Simulation summary

| compound | symmetry | system | functional | remark | bond angle O-Si-O [degrees] |
|---|---|---|---|---|---|
| α-quartz silica | P3_221, No. 154 | Si_i defect, charge +2, C1 symmetry, atom: the defect's Si, with 2 O as neighbours | DFT-r2SCAN | further local modes may be missing | 106 |